First-principles data

Within r2SCAN, KCuZrTeSe2 (Pnma) is found to have a volume of 26.8 Å³/atom.